First-principles data

When CdHg2Te3 (space group Cmc21) is calculated with PBEsol, the lowest optical phonon at the zone centre (negative if imaginary) is 19.70 cm⁻¹.

We ran HISS on tetragonal AgCuGa2Se4 (space group I-4) (pressure: 6 GPa) and found that its lowest optical phonon at the zone centre (negative if imaginary) is 37.89 cm⁻¹.

We ran PET-OMat-S (machine-learned potential) on Heusler NbRu2Al (+1% (001) biaxial strain) and found that its lowest optical phonon at the zone centre (negative if imaginary) is 189.9 cm⁻¹.

When MgHgZn2Se4 (space group P-4m2) (-3% biaxial strain in the (001) plane) is calculated with WC, the lowest optical phonon at the zone centre (negative if imaginary) is 17.61 cm⁻¹.

When tetragonal CaTi2Ir2 (space group I4/mmm) (pressure: 7.5 GPa) is calculated with SevenNet-l3i5 (machine-learned potential), the lowest optical phonon at the zone centre (negative if imaginary) is 72.78 cm⁻¹.

We ran r2SCAN+D3(BJ) on trigonal TaMoS3Te (space group P3m1) and found that its lowest optical phonon at the zone centre (negative if imaginary) is 24.36 cm⁻¹.

We ran r2SCAN on tetragonal BaMgAsBr (space group P4/nmm) (-1% (110) biaxial strain) and found that its lowest optical phonon at the zone centre (negative if imaginary) is 45.28 cm⁻¹, its mean electronic relative permittivity is 6.243 and its long-wavelength refractive index (mean over directions) is 2.499.

We ran PBEsol on tetragonal TiRhPtAl (space group I-4m2) (in the TiCoPtAl lattice) and found that its lowest optical phonon at the zone centre (negative if imaginary) is 120.9 cm⁻¹.

When tetragonal La2Y2Pt2O (space group I4/mmm) is calculated with PBEsol, the lowest optical phonon at the zone centre (negative if imaginary) is 51.93 cm⁻¹, the resistivity from phonons at 300 K (in the basal plane) is 42.23 μΩ cm, the resistivity from phonons at 300 K (along c) is 80.28 μΩ cm, the electron-phonon coupling constant λ is 0.502 and the electrons' mean free path at 300 K is 4.164 nm.

We ran rVV10 on BN (space group Fmm2) (+1.8% shear strain between [001] and [010]) and found that its lowest optical phonon at the zone centre (negative if imaginary) is 750.5 cm⁻¹.

We ran PBEsol on In5P4Sb (space group Imm2) and found that its lowest optical phonon at the zone centre (negative if imaginary) is 39.25 cm⁻¹.

When rhombohedral MnZnSn2O6 (space group R3) is calculated with HSE06, the lowest optical phonon at the zone centre (negative if imaginary) is 118.7 cm⁻¹.

When LaBrI2 (space group Cmcm) is calculated with rVV10, the lowest optical phonon at the zone centre (negative if imaginary) is 47.45 cm⁻¹.

We ran MACE-MPA-0 (machine-learned potential) on cubic NaBi2 (space group Fd-3m) and found that its lowest optical phonon at the zone centre (negative if imaginary) is -27.81 cm⁻¹.

When cubic MgHfIrRh (space group F-43m) is calculated with PBEsol, the lowest optical phonon at the zone centre (negative if imaginary) is 155.3 cm⁻¹, the electron-phonon coupling constant λ is 0.065 and the electrons' mean free path at 300 K is 46.35 nm.

We ran r2SCAN on rhombohedral SrZnC2O6 (space group R-3) ((10-10)-plane biaxial strain: +1.5%, cell clamped out of plane) and found that its lowest optical phonon at the zone centre (negative if imaginary) is 88.46 cm⁻¹, its mean electronic relative permittivity is 2.817 and its long-wavelength refractive index (mean over directions) is 1.678.

When Hg2Zn3Se4Te (space group R3m) (-0.5% biaxial strain in the (0001) plane) is calculated with Stillinger-Weber (force field), the lowest optical phonon at the zone centre (negative if imaginary) is 31.09 cm⁻¹.

When ScGaAlN3 (space group Imm2) is calculated with MACE-MPA-0 (machine-learned potential), the lowest optical phonon at the zone centre (negative if imaginary) is 37.93 cm⁻¹.

When VMoC (space group P31m) is calculated with PBEsol, the lowest optical phonon at the zone centre (negative if imaginary) is 168.5 cm⁻¹, the resistivity from phonons at 300 K (in the basal plane) is 39.79 μΩ cm, the resistivity from phonons at 300 K (along c) is 31.24 μΩ cm, the electron-phonon coupling constant λ is 0.503 and the electrons' mean free path at 300 K is 3.283 nm.

We ran r2SCAN on BaRhO6I (space group P312) (+6.75% shear strain between [11-20] and [0001]) and found that its lowest optical phonon at the zone centre (negative if imaginary) is 58.67 cm⁻¹, its mean electronic relative permittivity is 4.324 and its long-wavelength refractive index (mean over directions) is 2.079.

We ran EAM (force field) on monoclinic TaAu5 (space group C2/m) (pressure: 3 GPa) (remark: doubtful: it relaxed to a cell whose proportions differ from the given one's by over 8%) and found that its lowest optical phonon at the zone centre (negative if imaginary) is 24.37 cm⁻¹.

We ran PBEsol on monoclinic ordered In0.6Ga0.2Al0.2P (space group Cm) and found that its lowest optical phonon at the zone centre (negative if imaginary) is 58.44 cm⁻¹.

When rhombohedral CaScSe2 (space group R-3m) is calculated with SevenNet-l3i5 (machine-learned potential), the lowest optical phonon at the zone centre (negative if imaginary) is 120.4 cm⁻¹.

We ran r2SCAN on zinc-blende InP (space group F-43m) (+2% biaxial strain in the (110) plane, other dimensions held) and found that its lowest optical phonon at the zone centre (negative if imaginary) is 277.4 cm⁻¹.